Computed values

r2SCAN+rVV10//rev-vdW-DF2 predicts that TaBr adsorbed on Al-terminated Al3Ta(110) precovered with 2.9 I per nm² (1.4 nm² cell) (remark: the same calculation in rev-vdW-DF2 missed its lab check on clean surfaces; an adsorbed state may be short-lived) has a formation energy (against Ta(s), HBr(g) and H2(g)) of -0.82 eV and a change in adsorption energy from the clean surface (positive if weaker) of -0.48 eV.
HISS predicts that interstitial O near the interface of SiO2 on Si0.75Ge0.25(001) strained to Si (0.1 Å into the Si0.75Ge0.25 from interface 1, bonded to 2 Si at charge 0, bonded to 2 Si at charge -2, Fermi level at the VBM of Si0.75Ge0.25, against O2 molecules) (remark: one site in one model; its rebonding leaves an atom further out short of a bond; not checked against measurements) has a formation energy (charge -1) of -0.35 eV and a formation energy (charge -2) of 0.79 eV.
HISS predicts that oxygen interstitial close to the amorphous HfO2/amorphous InGa3Zn2O8 interface (located 3.4 Å inside the amorphous HfO2 layer from interface 2, coordinated by 2 Hf + 1 O at charge +2 and by 3 Hf at charge -2, Fermi level set to the amorphous InGa3Zn2O8 VBM, chemical potential from the O2 molecule) (remark: one site in one model; not converged with the cell's size; not checked against measurements) has a formation energy (charge +2) of -2.41 eV.
PBEsol on r2SCAN geometries predicts that a neutral vacancy on the silicon sublattice in cubic NiSi2 (Fm-3m, #225) (remark: not checked against measurements) has a formation energy (against bulk Si) of 0.71 eV.